DFT results

bare Ir(111) surface, reaction Et* + H* → C2H6 (ligand's removal by adsorbed hydrogen; following C2H6 → Et* + H*), 1.02 nm² cell by r2SCAN+rVV10 -> Bader charge of reacting C (TS) -0.12 e, Bader charge of reacting H (TS) 0.05 e
TiSi (titanium monosilicide) in Pnma, Si_Ti by PBEsol + dilute-defect thermodynamics with r2SCAN vibrations (remark: not checked against measurements) -> log10 of the equilibrium defect concentration per lattice site at 400 °C in the stoichiometric crystal -22.7, log10 of the equilibrium defect concentration per lattice site at 400 °C with 0.2 at.% excess Si -2.7, log10 of the equilibrium defect concentration per lattice site at 400 °C with 0.2 at.% excess Ti -43.3
polar orthorhombic (Pca2_1) Hf0.5Zr0.5O2, La on 3.12% of cation sites, Sc on 3.12% of cation sites, compensating O vacancies on 1.56% of O sites, stress-free, one quasi-random Hf15Zr15LaScO63 cell, uniform polarization reversal with oxygen crossing the cation planes, through Pbcm by r2SCAN+rVV10 -> average anion displacement relative to the cations 0.694 Å, effective charge per anion over the polarization reversal path -2.03 e
anatase titanium dioxide in I41/amd, Si_O, with the pure elements as reservoirs by r2SCAN with HSE06 band edges (remark: an unsure finite-size correction; not checked against measurements) -> defect formation energy with EF halfway between the VBM and CBM -5.23 eV, thermodynamically stable charge state at EF = E_VBM + Eg/2 6 e
gaseous SiH(CF3), name: hydrido(trifluoromethyl)silicon by ωB97X-D3(BJ) -> zero-point energy 0.560 eV, harmonic wavenumber of the lowest-frequency vibration 36 cm-1, ω_max (harmonic) 2124 cm-1
the gas-phase reaction AsH2(CF3) → AsH + CHF3 by transition-state theory on ωB97M(2)//PBE0-D3(BJ) (remark: not checked against measurements; the products need a change of spin) -> log10(k∞/s⁻¹) at 200 °C -14.6, log10(k∞/s⁻¹) at 300 °C -9.7, log10(k∞/s⁻¹) at 400 °C -6.2
In_Ni substitutional defect in the first atomic layer of the Ni-terminated δ-Ni2Si(100) surface, axes b < a < c, In relaxes off the site by RPBE on rescaled rev-vdW-DF2 geometries (remark: the same calculation in rev-vdW-DF2 missed its lab check on pure metals; the clean slab may be magnetic) -> ΔE for host + InH3(g) → host with In replacing one Ni + 3/2 H2(g) + Ni(s, ferromagnetic) -1.90 eV
gas-phase ion-pair formation e⁻ + GeCl2(OtBu) → GeCl(OtBu)⁺ + Cl⁻ + e⁻ by r2SCAN-D4//ωB97X-D3(BJ) (remark: not checked against measurements) -> thermodynamic threshold (T = 0 K) 7.50 eV
methylated amorphous SiO2 with 2.8 Si-CH3/nm² and 1.4 OH/nm² (model of SiOCH), reaction [C2H3O2]* + Ru(PhEt)(Et-chd) → [C2H3O2]Ru(PhEt)* + Et-chd (Ru(PhEt)(Et-chd) = (1-ethyl-1,4-cyclohexadiene)(ethylbenzene)ruthenium) at a full inhibitor layer of acetic acid (bound by AcOH + OH* → C2H3O2* + H2O; 0.7 per nm²), 1.45 nm² cell by HSE06-D3(BJ)//r2SCAN+rVV10 (remark: not checked against measurements; one patch of a glass that a learned potential made; the slab may have a lower form) -> ΔEr for non-interacting reactants going to non-interacting products 2.64 eV
surface dissociation step Ti(NH3)Cl4* + * → Ti(NH2)Cl4* + H* on N/Ti-terminated TiN(100) by harmonic transition-state theory on RPBE//rev-vdW-DF2 (remark: a much lower path may exist) -> decadic logarithm of the forward rate coefficient in s⁻¹ at 200 °C -5.6, decadic logarithm of the forward rate coefficient in s⁻¹ at 300 °C -2.5, decadic logarithm of the forward rate coefficient in s⁻¹ at 400 °C -0.4, 300 °C reverse rate constant per site at unit coverages, log10(k/s⁻¹) 4.3
elementary step CH3C(CH2)NH2* + * → CH2C(CH2)NH2* + H* on Cu(111) by harmonic transition-state theory on optB88-vdW//rev-vdW-DF2 (remark: the same calculation in rev-vdW-DF2 missed its lab check on barriers) -> decadic logarithm of the forward rate coefficient in s⁻¹ at 200 °C 0.7, decadic logarithm of the forward rate coefficient in s⁻¹ at 300 °C 2.7, decadic logarithm of the forward rate coefficient in s⁻¹ at 400 °C 4.1, 300 °C reverse rate constant per site at unit coverages, log10(k/s⁻¹) 7.1, log10 of the reaction probability per gas-surface collision at 300 °C -6.3
dimer-reconstructed Si(100)-(2×1) surface with each dimer atom capped by one Cl, etch step (*Si)SiCl3 + *Si-Cl → *Si-*Si + SiCl4(g), where the two that stay were already bonded before the step (SiCl4 leaving, with a neighbour's Cl; once the site has reacted with 2 HCl), 1.18 nm² cell by rev-vdW-DF2//r2SCAN+rVV10 (remark: r2SCAN+rVV10 missed its lab check on barriers; includes the strain of a crowded layer) -> kinetic barrier 1.31 eV, activation energy of the reverse reaction, measured from the adsorbed products 0.67 eV
gaseous AlMe2(OMe), name: methoxodimethylaluminium by CCSD(T)//ωB97X-D3(BJ) (remark: not checked against measurements; the ion is at best metastable) -> adiabatic electron affinity (AEA) -0.06 eV, negative-ion vertical detachment energy 0.71 eV
In2O3 (Ia-3) with Hf on 3.12% of the In sites (9.5×10²⁰ cm⁻³), periodic array of neutral dopants, site beside 6 O, at the undoped r2SCAN lattice, site symmetry 2, no spin-orbit coupling by LAK on r2SCAN geometries (remark: not checked against measurements; another form is close in energy, and other methods may prefer it) -> scattering potential of the dopant for conduction electrons (product of cell volume and r.m.s. matrix element, wave vector change 0.62 Å⁻¹, 1.21 eV from the band edge) 31 eV Å³
2H-tungsten disulfide in P63/mmc, Sr_W, with the pure elements as reservoirs by HSE06 (remark: not converged with the cell's size; a lower state may be missing; a hybrid suits this metal reservoir poorly; not checked against measurements) -> defect formation energy with EF halfway between the VBM and CBM 3.97 eV, thermodynamically stable charge state at EF = E_VBM + Eg/2 -1 e, formation energy at the VBM for charge state -1 4.76 eV, formation energy at the VBM for charge state -2 5.61 eV
tetragonal barium titanate in P4mm, Sn_Ba by r2SCAN with HSE06 band edges (remark: the perfect host is probably unstable at 0 K; a charge may not be stable; such peaks were too low in GaN) -> emission peak energy for radiative hole capture in charge state 0 0.68 eV
ZnO (zinc oxide) in P63mc, vacant oxygen site at the (10-10) IDB* boundary between domains of opposite polarity, charge 0 by r2SCAN -> relaxation volume at a bulk-like site far from the fault plane -10.1 Å^3
antiparallel bilayer of MgCl2 on H-MoTe2 sliding from AbA BaC to AbA CbA stacking, sites lettered from the bottom, anions in capitals, strained to a common lattice by optB86b-vdW (remark: not checked against measurements; sensitive to the choice of valence shells) -> interlayer binding energy per unit area in the AbA BaC configuration 18.15 meV Å⁻², energy barrier along the sliding pathway from the AbA BaC-stacked structure 12.62 meV per unit cell, E_barrier/area for interlayer sliding from AbA BaC 1.155 meV Å⁻², sliding barrier (out of AbA CbA stacking) 6.45 meV per unit cell, maximum lateral restoring force per unit area for interlayer sliding out of AbA BaC stacking 256 MPa
an isolated pair of neutral Ar and La atoms, lowest electronic state found, relative to the separate atoms by scalar-relativistic LDA (remark: not checked against measurements) -> interatomic potential at 0.6 Å 977.8 eV, interatomic potential at 0.7 Å 589.4 eV, interatomic potential at 0.8 Å 379.0 eV, interatomic potential at 0.9 Å 254.2 eV, interatomic potential at 1 Å 174.1 eV, interatomic potential at 1.1 Å 118.9 eV
an isolated pair of neutral Ne and Zr atoms, lowest electronic state found, spin-unrestricted by scalar-relativistic MP2 (remark: unlike r2SCAN's) -> number of spin-up minus spin-down electrons with the atoms 1.1 Å apart 2, number of spin-up minus spin-down electrons with the atoms 1.2 Å apart 2, number of spin-up minus spin-down electrons with the atoms 1.3 Å apart 2, number of spin-up minus spin-down electrons with the atoms 1.4 Å apart 2, number of spin-up minus spin-down electrons with the atoms 1.5 Å apart 2, number of spin-up minus spin-down electrons with the atoms 2 Å apart 2
amorphous 2:2:1 indium-gallium-zinc oxide, In atom (bonded to 6 O; 2.67 Å from the defect) at interstitial H (charge +1; as a hydroxyl; nearest metals Ga at 2.3 Å, Ga at 2.5 Å, Ga at 2.6 Å, In at 2.7 Å and In at 3.5 Å) by HSE06 on r2SCAN geometries (remark: such values missed their lab check, which had only other elements; a learned potential made the glass; includes a lasting rearrangement of the glass) -> quadrupole coupling constant C_Q of ¹¹⁵In -192 MHz
gas-phase reaction SiF4 → SiF3 + F by a collision-limit estimate on CCSD(T)//PBE0-D3(BJ) (remark: not checked against measurements) -> log10 of an upper bound on the high-pressure rate constant in s⁻¹ at 200 °C -57.6, log10 of an upper bound on the high-pressure rate constant in s⁻¹ at 300 °C -44.3, log10 of an upper bound on the high-pressure rate constant in s⁻¹ at 400 °C -35.1
wurtzite AlN (0001) film sandwiched between short-circuited SrO-terminated SrRuO3(001) electrodes, 8 cation planes thick, cubic perovskite SrRuO3 strained to fit the film, abrupt single-domain model, at the interface that the polarization points toward by r2SCAN+rVV10 (remark: not checked against measurements; an electrode reconstructed) -> areal density of Al(film)–O(electrode) contacts 8.0 per nm², min. contact length (film Al to electrode O) 1.73 Å, mean interfacial bond length between film Al and electrode O 1.78 Å, areal density of Al(film)–Sr(electrode) contacts 16.0 per nm², min. contact length (film Al to electrode Sr) 3.24 Å, mean interfacial bond length between film Al and electrode Sr 3.46 Å
dissociation of adsorbed BI3 into adsorbed BI2 and I on B-precovered Mo(110) (23.2 B atoms per nm²), 1.12 nm² cell by optB88-vdW//rev-vdW-DF2 (remark: not checked against measurements; an adsorbed state may be short-lived) -> energy of reaction with all species adsorbed separately -0.65 eV